ordered Hf0.5Zr0.5CuGa (P-3m1) (1 + 1 superlattice) was studied in LDA, where its atomic volume equals 15.5 Å³/atom.
Ba2Mg4CoPt (Amm2) (1 + 1 superlattice) was studied in optB86b-vdW, where its calculated VBM–CBM gap equals 0.00 eV.